Simulation summary

Within r²SCAN, NaCuSe (#62) is found to have a density of 3.69 g/cm³, an energy above competing phases of 49 meV/atom and a cohesive energy of 3.21 eV/atom.

Be2Zn3Al5As5Te5 (#81) was studied in r²SCAN, where its density equals 4.62 g/cm³, its energy above competing phases equals 41 meV/atom and its cohesive energy equals 3.32 eV/atom.

Within r²SCAN+rVV10, CdZnBe2Te4 (I-4) is found to have a density of 5.53 g/cm³, an energy above competing phases of 19 meV/atom and a cohesive energy of 3.06 eV/atom.

MoGaGe (#153) was studied in r²SCAN, where its density equals 8.78 g/cm³, its energy above competing phases equals 20 meV/atom, its cohesive energy equals 4.26 eV/atom and its states at Fermi level equals 0.62 per eV per atom.

Tm3Al5O12 (Ia-3d) was studied in r²SCAN, where its density equals 6.58 g/cm³ and its energy above competing phases equals -21 meV/atom. As measured, it has a density of 6.48 g/cm³ (garnet).

Within r²SCAN, K4BaO(CN2)2 (#12) is found to have a density of 2.96 g/cm³, an energy above competing phases of 26 meV/atom and a cohesive energy of 4.49 eV/atom.

Within r²SCAN, Zr3Tl2N2 (#166) is found to have a density of 9.69 g/cm³, an energy above competing phases of 123 meV/atom, a cohesive energy of 5.47 eV/atom and a states at Fermi level of 0.60 per eV per atom.

Ta21Se4S3 (#25) was studied in r²SCAN, where its density equals 13.43 g/cm³, its energy above competing phases equals 18 meV/atom, its cohesive energy equals 7.10 eV/atom and its states at Fermi level equals 0.61 per eV per atom.